Simulation summary

crystal & symmetry & theory & result \\
\hline
triclinic MgV₂(PO₄)₂(OH)₂ & P1̄ & r2SCAN+U & hole effective mass along a direction 2° from [111] 10 m₀ \\
hexagonal CmHAt₂ & P6₃/mmc & r2SCAN+rVV10 & m* of holes parallel to the (001) plane 1.2 m₀; hole effective mass along c 1.0 m₀ \\